Calculated properties

With PET-OMat-S (machine-learned potential), we obtain for rhombohedral PtRb₄As₂ (R3̄m, #166) (remark: without LO-TO splitting) a highest phonon wavenumber at q = 0 (without LO–TO splitting) of 249 cm^-1.